Computed values

r²SCAN ΔSCF run on amorphous In-Ga-Zn oxide (In:Ga:Zn = 3:1:1), metal atom (of those within 4 Å) whose 1s level changes most at an O vacancy (charge +2) (remark: not checked against measurements; a learned potential made the glass; without the cell's charged background, about 0.2 eV higher per unit of positive charge; some sites aren't minima in HSE06; some sites include a lasting rearrangement of the glass) finished: average In 3d binding energy shift for 23 sites occupied by In, with respect to the In average in the defect-free film = 0.49 eV, In 3d binding energy minus its mean value in the defect-free film (minimum over 23 In sites) = 0.08 eV, highest indium 3d binding-energy shift among the 23 sites occupied by indium, with that element's mean in the defect-free film taken as zero = 0.94 eV, mean shift in In 3d core-electron binding energy (ΔCEBE) across the 8 sites whose first coordination shell is 4 O, measured from the In average in the defect-free film = 0.71 eV, mean shift in In 3d core-electron binding energy (ΔCEBE) across the 14 sites whose first coordination shell is 5 O, measured from the In average in the defect-free film = 0.34 eV
HSE06 ΔSCF on r²SCAN geometries run on a-In–Ga–Zn–O with cation ratio In:Ga:Zn = 2:1:3, In atom (neighbours O at 2.07, 2.12, 2.12 and 2.19 Å; H at 1.77 Å; nearest metal Zn at 2.86 Å; 1.77 Å from the defect) at interstitial H (charge -1; as H on metal; nearest metals In at 1.8 Å, Zn at 2.4 Å, Zn at 2.5 Å, In at 2.8 Å and Zn at 3.0 Å) (remark: not checked against measurements; a learned potential made the glass; usually not the lowest form at this charge; without the cell's charged background, about 0.2 eV higher per unit of positive charge) finished: indium 3d core-level binding energy minus its mean value in the film without defects = -0.35 eV
LAK ΔSCF on r²SCAN geometries run on a-In–Ga–Zn–O with cation ratio In:Ga:Zn = 2:3:1, In atom (with a share of the trapped electrons; neighbours O at 2.09, 2.24 and 2.26 Å; nearest metal Zn at 2.54 Å; 1.81 Å from the defect) at an O vacancy (charge 0; the missing O was bonded to 2 In, 1 Ga and 1 Zn; nearest metals Zn at 1.4 Å, In at 1.8 Å, In at 2.3 Å, Ga at 2.7 Å and Ga at 3.8 Å) (remark: not checked against measurements; a learned potential made the glass) finished: indium 3d core-level binding energy minus its mean value in the film without defects = -0.36 eV
LAK ΔSCF on r²SCAN geometries run on a-In–Ga–Zn–O with cation ratio In:Ga:Zn = 10:1:1, In atom (neighbours O at 2.15, 2.17, 2.22 and 2.43 Å; H at 1.73 Å; nearest metal Ga at 3.17 Å; 1.73 Å from the defect) at an O vacancy holding two H (charge 0; as two H on metals; the missing O was bonded to 3 In and 1 Ga; nearest metals Ga at 1.8 Å, In at 2.3 Å, In at 2.4 Å, In at 2.5 Å and In at 3.6 Å) (remark: not checked against measurements; a learned potential made the glass; includes a lasting rearrangement of the glass) finished: indium 3d core-level binding energy minus its mean value in the film without defects = 0.38 eV
HSE06 ΔSCF on r²SCAN geometries run on a-In–Ga–Zn–O with cation ratio In:Ga:Zn = 5:1:3, In atom (neighbours O at 2.05, 2.11, 2.15 and 2.18 Å; H at 1.77 Å; nearest metal Zn at 3.18 Å; 1.77 Å from the defect) at interstitial H (charge -1; as H on metal; nearest metals In at 1.8 Å, In at 2.0 Å, Zn at 2.5 Å, Zn at 2.7 Å and In at 2.9 Å) (remark: not checked against measurements; a learned potential made the glass; usually not the lowest form at this charge; without the cell's charged background, about 0.2 eV higher per unit of positive charge) finished: indium 3d core-level binding energy minus its mean value in the film without defects = -0.51 eV
HSE06 ΔSCF on r²SCAN geometries run on a-In–Ga–Zn–O with cation ratio In:Ga:Zn = 1:3:2, metal with a share of the trapped electrons at an O vacancy holding one H (charge -1; with two electrons trapped on metals) (remark: not checked against measurements; a learned potential made the glass; without the cell's charged background, about 0.2 eV higher per unit of positive charge; some sites may ionize in a larger cell; some sites include a lasting rearrangement of the glass; most sites are probably less stable than at charge +1) finished: average In 3d binding energy shift for 13 sites occupied by In, with respect to the In average in the defect-free film = -0.56 eV, In 3d binding energy minus its mean value in the defect-free film (minimum over 13 In sites) = -1.10 eV, highest indium 3d binding-energy shift among the 13 sites occupied by indium, with that element's mean in the defect-free film taken as zero = -0.20 eV, mean shift in In 3d core-electron binding energy (ΔCEBE) across the 5 sites whose first coordination shell is 3 O, measured from the In average in the defect-free film = -0.62 eV, mean shift in In 3d core-electron binding energy (ΔCEBE) across the 8 sites whose first coordination shell is 4 O, measured from the In average in the defect-free film = -0.52 eV, average Zn 2p binding energy shift for 11 sites occupied by Zn, with respect to the Zn average in the defect-free film = -0.22 eV
HSE06 ΔSCF on r²SCAN geometries run on a-In–Ga–Zn–O with cation ratio In:Ga:Zn = 1:2:1, In atom (with a share of the trapped electrons; neighbours O at 2.13, 2.19, 2.23, 2.30 and 2.47 Å; nearest metal Zn at 2.66 Å; 2.08 Å from the defect) at an O vacancy (charge 0; the missing O was bonded to 2 In, 1 Ga and 1 Zn; nearest metals Zn at 1.7 Å, In at 2.1 Å, In at 2.1 Å, Ga at 2.5 Å and In at 3.3 Å) (remark: not checked against measurements; a learned potential made the glass) finished: indium 3d core-level binding energy minus its mean value in the film without defects = -0.82 eV
PBEsol ΔSCF on HSE06 geometries run on bilayer of a-HfO2 on top of a-In2O3, In atom (bonded to 5 O at 2.12 to 2.31 Å; 2.9 Å from the defect's centre; 3.5 Å into the amorphous In2O3 from the interface) at an O vacancy with 2 N in place of 2 O beside it (charge +6; 0.7 Å into the amorphous In2O3 from the interface) in a stack (remark: atoms' shifts narrowly missed their lab check; one small model of the interface; includes a wider rearrangement of the stack; an unsure alignment; atoms move off their sites; the defect has rebonded away from its first site) finished: ΔE_B(In 3d) relative to the same atom in the defect-free system = 1.20 eV, initial-state component of the In 3d CLS vs. the same atom in the defect-free cell = 1.30 eV, screening part of the defect-induced In 3d core-level shift (same atom, with vs. without the defect) = -0.10 eV
HSE06 ΔSCF on r²SCAN geometries run on a-InGaZnO4 model prepared by cooling at 270 K/ps, metal with a share of the trapped electrons at interstitial H (charge -1; with two electrons trapped on metals) (remark: not checked against measurements; a learned potential made the glass; without the cell's charged background, about 0.2 eV higher per unit of positive charge; some sites may ionize in a larger cell; some sites aren't minima in HSE06; some sites include a lasting rearrangement of the glass; most sites are probably less stable than at charge +1) finished: average In 3d binding energy shift for 38 sites occupied by In, with respect to the In average in the defect-free film = -0.50 eV, In 3d binding energy minus its mean value in the defect-free film (minimum over 38 In sites) = -1.08 eV, highest indium 3d binding-energy shift among the 38 sites occupied by indium, with that element's mean in the defect-free film taken as zero = 0.06 eV, mean shift in In 3d core-electron binding energy (ΔCEBE) across the 18 sites whose first coordination shell is 4 O, measured from the In average in the defect-free film = -0.54 eV
PBEsol ΔSCF on HSE06 geometries run on amorphous Al2O3 on amorphous In3GaZn2O8, In atom (bonded to 4 O at 2.14 to 2.44 Å and 1 Ga at 2.71 Å; 1.9 Å from the defect's centre; 0.3 Å into the amorphous In3GaZn2O8 from the interface) at an O vacancy (charge 0; 1.1 Å into the amorphous In3GaZn2O8 from the interface) in a stack (remark: atoms' shifts narrowly missed their lab check; one small model of the interface; includes a wider rearrangement of the stack; atoms move off their sites) finished: ΔE_B(In 3d) relative to the same atom in the defect-free system = -0.33 eV, initial-state component of the In 3d CLS vs. the same atom in the defect-free cell = 0.17 eV, screening part of the defect-induced In 3d core-level shift (same atom, with vs. without the defect) = -0.50 eV
HSE06 ΔSCF on r²SCAN geometries run on indium phosphide, vacant phosphorus site adjacent to nitrogen incorporated on the phosphorus sublattice, charge +1, atom: In with 1 N at 2.18 Å and 2 P at 2.53 to 2.54 Å, 2.2 Å from the defect (remark: such values missed their lab check, which had only other elements; one k-point can split like atoms by about 0.3 eV) finished: change in indium 3d binding energy from its perfect-crystal value = 0.98 eV
LAK ΔSCF on r²SCAN geometries run on amorphous In2O3, In atom (neighbours O at 2.06, 2.08 and 2.14 Å; H at 1.82 Å; nearest metal In at 3.33 Å; 1.82 Å from the defect) at an O vacancy holding two H (charge 0; as two H on metals; the missing O was bonded to 3 In; nearest metals In at 2.2 Å, In at 2.3 Å, In at 2.4 Å, In at 3.2 Å and In at 3.2 Å) (remark: not checked against measurements; a learned potential made the glass) finished: indium 3d core-level binding energy minus its mean value in the film without defects = 0.17 eV
LAK ΔSCF on r²SCAN geometries run on a-In–Ga–Zn–O with cation ratio In:Ga:Zn = 5:1:6, In atom (with a share of the trapped electrons; neighbours O at 2.06, 2.13 and 2.15 Å; nearest metal In at 2.73 Å; 2.67 Å from the defect) at interstitial H (charge -1; as a hydroxyl; nearest metals Zn at 2.6 Å, In at 2.7 Å, Ga at 2.8 Å, Zn at 2.8 Å and In at 2.8 Å) (remark: not checked against measurements; a learned potential made the glass; it may ionize in a larger cell; metals trap two of the electrons, and in HSE06 such forms are almost never as stable as charge +1; without the cell's charged background, about 0.2 eV higher per unit of positive charge) finished: indium 3d core-level binding energy minus its mean value in the film without defects = -0.51 eV
LAK ΔSCF on r²SCAN geometries run on a-In–Ga–Zn–O with cation ratio In:Ga:Zn = 2:1:2, In atom (neighbours O at 2.04, 2.09, 2.09 and 2.10 Å; nearest metal Zn at 3.18 Å), melt-quench model no. 5, without defects (remark: not checked against measurements; a learned potential made the glass) finished: indium 3d core-level binding energy minus its mean value in the film without defects = 0.46 eV
r²SCAN ΔSCF run on amorphous In-Zn-O with In:Zn = 1:2, In atom (neighbours O at 2.07, 2.16, 2.18, 2.21, 2.44 and 2.47 Å; nearest metal Zn at 3.05 Å), melt-quench model no. 3, without defects (remark: not checked against measurements; a learned potential made the glass) finished: indium 3d core-level binding energy minus its mean value in the film without defects = 0.06 eV
r²SCAN ΔSCF run on amorphous In-Ga oxide (In:Ga = 3:1), In atom (with a share of the trapped electrons; neighbours O at 2.06, 2.10, 2.24 and 2.32 Å; nearest metal In at 2.66 Å; 5.21 Å from the defect) at interstitial H (charge -1; as a hydroxyl; nearest metals In at 2.5 Å, In at 2.5 Å, In at 2.8 Å, In at 3.0 Å and In at 3.3 Å) (remark: not checked against measurements; a learned potential made the glass; it may ionize in a larger cell; metals trap two of the electrons, and in HSE06 such forms are almost never as stable as charge +1; includes a lasting rearrangement of the glass; without the cell's charged background, about 0.2 eV higher per unit of positive charge) finished: indium 3d core-level binding energy minus its mean value in the film without defects = -0.35 eV
HSE06 ΔSCF on r²SCAN geometries run on amorphous In-Zn-O with In:Zn = 5:1, In atom (neighbours O at 2.02, 2.12, 2.15, 2.17 and 2.20 Å; nearest metal In at 3.17 Å; 2.36 Å from the defect) at an O vacancy (charge +2; the missing O was bonded to 4 In; nearest metals In at 2.2 Å, In at 2.2 Å, In at 2.4 Å, In at 2.4 Å and In at 3.0 Å) (remark: not checked against measurements; a learned potential made the glass; without the cell's charged background, about 0.2 eV higher per unit of positive charge) finished: indium 3d core-level binding energy minus its mean value in the film without defects = -0.09 eV
LAK ΔSCF on r²SCAN geometries run on a-In–Ga–Zn–O with cation ratio In:Ga:Zn = 1:4:1, In atom (with a share of the trapped electrons; neighbours O at 2.12, 2.14 and 2.15 Å; nearest metal Ga at 2.72 Å; 3.57 Å from the defect) at interstitial H (charge -1; as a hydroxyl; nearest metals Ga at 2.5 Å, Ga at 2.5 Å, Ga at 2.7 Å, Ga at 2.9 Å and Zn at 2.9 Å) (remark: not checked against measurements; a learned potential made the glass; metals trap two of the electrons, and in HSE06 such forms are almost never as stable as charge +1; includes a lasting rearrangement of the glass; without the cell's charged background, about 0.2 eV higher per unit of positive charge) finished: indium 3d core-level binding energy minus its mean value in the film without defects = -0.89 eV
r²SCAN ΔSCF on HSE06 geometries run on amorphous SiO2 on amorphous InGaZnO4 (model 2), In atom (bonded to 5 O at 2.04 to 2.44 Å and 1 F at 2.30 Å; bonded to the added F; 1.3 Å into the amorphous InGaZnO4 from the interface) at an O vacancy with added F (charge +1; 0.5 Å into the amorphous SiO2 from the interface) in a stack (remark: atoms' shifts narrowly missed their lab check; one small model of the interface; includes a wider rearrangement of the stack) finished: In 3d binding energy shift relative to the average inside the defect-free amorphous InGaZnO4 = 0.91 eV
r²SCAN ΔSCF run on monoclinic hafnium oxide (#14), indium incorporated on the hafnium sublattice adjacent to carbon incorporated on the oxygen sublattice, charge +3, on the O site with 3 Hf at 2.04 to 2.14 Å, atom: In with 4 O at 2.03 to 2.36 Å and 1 C at 2.15 Å, part of the defect (remark: such values missed their lab check, which had only other elements) finished: ΔE_B(In 3d) relative to In_Hf (q = -1) = 0.94 eV, initial-state component of the In 3d XPS chemical shift, referenced to indium substituting for hafnium in the -1 charge state = 1.24 eV, final-state relaxation contribution to the In 3d BE shift (reference: In on the Hf sublattice at charge -1) = -0.30 eV
HSE06 ΔSCF on r²SCAN geometries run on amorphous In-Zn-O with In:Zn = 1:5, In atom (neighbours O at 1.98, 2.05, 2.13 and 2.14 Å; nearest metal Zn at 3.18 Å), melt-quench model no. 5, without defects (remark: not checked against measurements; a learned potential made the glass) finished: indium 3d core-level binding energy minus its mean value in the film without defects = 0.26 eV
r²SCAN ΔSCF run on amorphous In-Ga oxide (In:Ga = 1:2), In atom (with a share of the trapped electrons; neighbours O at 2.15, 2.21, 2.22 and 2.33 Å; nearest metal Ga at 2.58 Å; 1.54 Å from the defect) at an O vacancy with one H 3.6 Å away (charge -1; as H on metal; the missing O was bonded to 1 In and 2 Ga; the metals nearest to the vacant site are In at 1.5 Å, Ga at 1.7 Å, In at 2.5 Å, Ga at 3.0 Å and Ga at 3.3 Å) (remark: not checked against measurements; a learned potential made the glass; metals trap two of the electrons, and in HSE06 such forms are almost never as stable as charge +1; without the cell's charged background, about 0.2 eV higher per unit of positive charge) finished: indium 3d core-level binding energy minus its mean value in the film without defects = -0.32 eV